Calculated properties

* Li2PdC2 (#71): DFT-r2SCAN magnetic moment per atom 0.00 μB per atom
* LiCaBi (#189), compare: structure: BEEF-vdW BEEF-vdW formation energy -0.780 eV atom⁻¹, BEEF-vdW ensemble standard deviation of the formation energy 0.178 eV atom⁻¹, BEEF-vdW error estimate for the energy above the trial's reported lower-lying structure 10 meV per atom, proportion of the ensemble in which it is energetically favoured over the lower-lying structure from its trial report 32 %
* cotunnite-type SnCl2 (#62): r2SCAN+rVV10 magnetic moment per atom 0.00 μB per atom
* Ta9Ni2Os4C5 (#139): DFT-r2SCAN ΔEf -0.51 eV atom⁻¹
* YFe2Br (#164): r2SCAN+rVV10 (remark: the magnetic order is undecided) maximum local magnetic moment 2.59 μ_B, Js 0.59 T, absolute DOS spin polarization at EF 15 %, energy of the lowest non-ferromagnetic order relative to the ferromagnetic state 0.0 meV per magnetic atom
* CsHg2I4Br (I222), no spin: DFT-r2SCAN calculated minimum direct band gap 2.25 eV
* LaPdP (#187): DFT-r2SCAN calculated band gap Eg 0.00 eV
* TlYSe2 (#166): DFT-HSE06 magnetic moment per atom 0.00 μB per atom